Task: estimate the DFT (PBEsol) result for ordered AlP0.25As0.25Sb0.5 (space group Amm2, No. 38).
Answer: incompressibility 64 GPa

Q: What does HSE12s give for Sc2AlO (space group P63/mmc, No. 194)?
A: The incompressibility is 119 GPa.

Task: estimate the DFT (PBEsol) result for Ba3B2Hf3O12 (space group P-62m, No. 189).
Answer: incompressibility 140 GPa

Task: estimate the DFT (PBEsol) result for HfZrSn (space group P4/nmm, No. 129).
Answer: incompressibility 113 GPa

Q: What does DFT (PBEsol) give for YGaCO (space group R-3m, No. 166)?
A: The incompressibility is 157 GPa.

Q: What does HSE06 hybrid DFT give for NbCoGe (space group P63mc, No. 186)?
A: The incompressibility is 194 GPa.

Q: What does DFT (PBEsol) give for VPd2Au (space group P4/mmm, No. 123)?
A: The incompressibility is 199 GPa.

Task: estimate the AFQMC result for AlSb.
Answer: incompressibility 62 GPa
In the lab, it shows a bulk modulus of 58 GPa (zincblende).

Q: What does rVV10 give for ordered CrSe1.25S0.75 (space group Cm, No. 8)?
A: The incompressibility is 48 GPa.

Task: estimate the DFT (PBEsol) result for Al3BP3Sb (space group Amm2, No. 38).
Answer: incompressibility 87 GPa

Q: What does MACE-MPA-0 (machine-learned potential) give for BiNbO4 (space group C2/c, No. 15)?
A: The incompressibility is 129 GPa.

Q: What does DFT (PBEsol) give for Sr2AuO2Cl (space group R-3m)?
A: The incompressibility is 55 GPa.

Q: What does DFT (PBEsol) give for CsPtO6I (space group P312)?
A: The incompressibility is 55 GPa.

Q: What does SevenNet-0 (machine-learned potential) give for PdCu4In (space group F-43m)?
A: The incompressibility is 131 GPa.

Task: estimate the SevenNet-0 (machine-learned potential) result for Sc3C (space group R-3c).
Answer: incompressibility 75 GPa

Task: estimate the DFT (PBEsol) result for Nb6IrAl (space group Pm-3, No. 200).
Answer: incompressibility 205 GPa

Task: estimate the DFT (PBEsol) result for ScAgCuSi (space group F-43m, No. 216).
Answer: incompressibility 120 GPa

Task: estimate the rVV10 result for Sr3Bi2Se6 (space group R-3m).
Answer: incompressibility 41 GPa

Task: estimate the DFT (PBEsol) result for Rb2NiBr5 (space group I4mm, No. 107).
Answer: incompressibility 13 GPa

Task: estimate the DFT (PBEsol) result for La3RhAl3Sn2 (space group P-62m, No. 189).
Answer: incompressibility 75 GPa

Task: estimate the HISS result for TaNb5 (space group Cmmm, No. 65).
Answer: incompressibility 192 GPa

Q: What does HSE06 hybrid DFT give for Al6N2P3As (space group P3m1, No. 156)?
A: The incompressibility is 104 GPa.

Q: What does SevenNet-l3i5 (machine-learned potential) give for Cd2Zn4SOTe4 (space group C2, No. 5)?
A: The incompressibility is 49 GPa.

Q: What does PET-OMat-S (machine-learned potential) give for TiPdP (space group P-62m)?
A: The incompressibility is 158 GPa.

Q: What does DFT (PBEsol) give for Sr2AuAg (space group P4/mmm, No. 123)?
A: The incompressibility is 39 GPa.

Q: What does DFT (PBEsol) give for LaPd5Al2 (space group I4/mmm)?
A: The incompressibility is 140 GPa.

Task: estimate the BEEF-vdW result for K2CaSnS4 (space group P2/m, No. 10).
Answer: incompressibility 37 GPa

Q: What does DFT (PBEsol) give for Mo3Ag (space group Cmmm, No. 65)?
A: The incompressibility is 224 GPa.

Task: estimate the MACE-MPA-0+D3(BJ) (machine-learned potential) result for BaAgBiS3 (space group P21/m, No. 11).
Answer: incompressibility 47 GPa

Task: estimate the MACE-MPA-0+D3(BJ) (machine-learned potential) result for LiScNiGe (space group F-43m, No. 216).
Answer: incompressibility 120 GPa

Q: What does DFT-LDA give for Ag2LiRhH6 (space group P-3m1, No. 164)?
A: The incompressibility is 46 GPa.

Task: estimate the DFT (PBEsol) result for Ca2AuZn2 (space group Immm, No. 71).
Answer: incompressibility 54 GPa